First-principles data

[LAK on r2SCAN geometries] low-density non-crystalline InGaZnO4 (mass density 4.75 g/cm³), Ga atom (neighbours O at 1.89, 1.89 and 1.91 Å; H at 1.56 Å; nearest metal Ga at 2.78 Å; 1.56 Å from the defect) at an O vacancy holding one H (charge 0; as H on metal; the missing O was bonded to 1 Ga and 2 Zn; nearest metals Ga at 1.7 Å, Zn at 2.8 Å, Zn at 2.8 Å, In at 3.0 Å and In at 3.6 Å) (remark: a learned potential made the glass; this form is never the stable one in HSE06): net s spin on the atom (in its PAW sphere) = 0.001 electrons, net p spin on the atom (in its PAW sphere) = 0.003 electrons, net d spin on the atom (in its PAW sphere) = 0.001 electrons